| Crystal | Space group | System | Theory | Result |
|---|---|---|---|---|
| La4Ir4Ge3 | C2/c | - | r²SCAN | density of states at the Fermi level 0.31 per eV per atom |
| GaV3O9 | C2/c | - | r²SCAN shifted to the HSE06 gap | refractive index n_b at 589 nm 2.07; n at 589 nm along the indicatrix axis 12° from the crystallographic c axis 2.09; n (λ = 589 nm, E at 47° to a) 2.10 |
| GaY8P3Te4 | R-3m | - | r²SCAN+rVV10 | (ρλ)_max (worst transport axis) 42.2 ×10⁻¹⁶ Ω m² |
| C10H12Cl2CuN4O2 | P-1 | - | r²SCAN+rVV10 | effective mass of holes in a direction inclined at 3° to [1−10] 4.7 mₑ |
| Zn2Pd2MgBa | P-3m1 | - | r²SCAN | G-modulus 22.0 GPa; Young's modulus 58.8 GPa; Poisson ratio (ν) 0.34; crystal density 6.51 g/cc; K 58.8 GPa; universal anisotropy index A^U 0.37 |
| PtMnTi2 | P4/mmm | - | r²SCAN | lightness in the CIE L*a*b* color space 79; a* -1; CIE b* -2; chroma C* 2 |
| WTl2RbCl8 | P2/m | - | r²SCAN+U+rVV10 shifted to the HSE06 gap | n at 589 nm along the indicatrix axis 47° from the crystallographic c axis 1.76; refractive index n_b at 589 nm 1.92; n (λ = 589 nm, E at 26° to a) 2.07 |
| Ir2RhCr | Amm2 | Mössbauer signal from 193Ir nuclei | r²SCAN | average isomer shift relative to Ir metal 0.76 mm/s |
| Al4Au3MgCa2 | P-4m2 | - | r²SCAN | absolute value of eQV_zz/h at the magnesium nucleus 3.26 MHz; highest NQR transition frequency for Mg 0.978 MHz |
| GdSb2O4I | P4/mmm | - | r²SCAN | EFG V_zz (Gd) -9.15 ×10²¹ V/m²; η_Q(Gd) 0.00; absolute value of eQV_zz/h at the gadolinium nucleus 281 MHz; highest NQR transition frequency for Gd 140 MHz; EFG V_zz (Sb) -15.4 ×10²¹ V/m²; η_Q(Sb) 0.00 |
| Y2Ru3Ge | R-3m | - | r²SCAN | average atomic basin volume of yttrium from Bader analysis 14.7 Å3; average atomic basin volume of ruthenium from Bader analysis 20.0 Å3; average atomic basin volume of germanium from Bader analysis 17.4 Å3 |
| CuIr9V2 | P4/mmm | - | r²SCAN | Fermi-level density of states g(E_F) in the presence of SOC 0.70 per eV per atom; spin-orbit-corrected cohesive energy E_coh 6.21 eV/atom |